Calculated properties

Formula; Symmetry; Case; Functional; Remark; Result
orthorhombic GdLiO2; Pnma; -; r2SCAN; without LO-TO splitting; highest phonon wavenumber at q = 0 (without LO–TO splitting) 662 cm-1
MgZnS2; P3m1; at 600 K; r2SCAN; -; "50% quantile of the κL-weighted phonon frequency distribution for a 100 nm grain size 80 cm-1; 90% quantile of the κL-weighted phonon frequency distribution for a 100 nm grain size 151 cm-1"
Bi4SnS7; P-3m1; holes; r²SCAN+SOC; The undoped crystal's own electrons and holes change the coefficient by 10 μV/K or more up to 10¹⁸ per cm³ at 300 K, up to 10²⁰ at 600 K and up to 10²⁰ at 900 K, and the second set's often at heavier doping and lower temperature too. Those values, of which some even have their sign reversed, hang on the gap, and on giving electrons and holes the same relaxation time. r2SCAN usually makes a gap too narrow. HSE06 gives these bands a gap of 0.50 eV; "600 K Seebeck coefficient when doped to 1e+18 carriers per cubic centimeter -133 uV/K; 600 K Seebeck coefficient when doped to 1e+19 carriers per cubic centimeter -44 uV/K; 600 K Seebeck coefficient when doped to 1e+20 carriers per cubic centimeter 301 uV/K; 600 K Seebeck coefficient when doped to 1e+21 carriers per cubic centimeter 143 uV/K"
monoclinic PdSrBaO3; C2/m; -; r2SCAN; -; ωLO,max 667 cm-1
tetragonal WCaBa2O6; I4/m; conduction electrons; HSE06+SOC; -; "600 K Seebeck coefficient when doped to 1e+18 carriers per cubic centimeter -685 uV/K; 600 K Seebeck coefficient when doped to 1e+19 carriers per cubic centimeter -487 uV/K; 600 K Seebeck coefficient when doped to 1e+20 carriers per cubic centimeter -293 uV/K; 600 K Seebeck coefficient when doped to 1e+21 carriers per cubic centimeter -125 uV/K"
triclinic ordered InTe0.5S2.5; P1; holes; r²SCAN+SOC; -; "max. power factor/τ (T = 300 K) 17 ×10¹⁰ W/(m K² s); max. power factor/τ (T = 600 K) 23 ×10¹⁰ W/(m K² s); max. power factor/τ (T = 900 K) 25 ×10¹⁰ W/(m K² s)"
rhombohedral GaGeSe; R-3m; holes; r²SCAN+SOC; The undoped crystal's own electrons and holes change the coefficient by 10 μV/K or more up to 10¹⁸ per cm³ at 900 K, and the second set's often at heavier doping and lower temperature too. Those values hang on the gap, and on giving electrons and holes the same relaxation time. r2SCAN usually makes a gap too narrow. HSE06 gives these bands a gap of 0.98 eV; "300 K Seebeck coefficient when doped to 1e+18 carriers per cubic centimeter 410 uV/K; 300 K Seebeck coefficient when doped to 1e+19 carriers per cubic centimeter 228 uV/K; 300 K Seebeck coefficient when doped to 1e+20 carriers per cubic centimeter 88 uV/K; 300 K Seebeck coefficient when doped to 1e+21 carriers per cubic centimeter 30 uV/K"
orthorhombic MnMg2O4; Cmmm; -; r²SCAN+U; -; mean atomic volume 10 Å^3/atom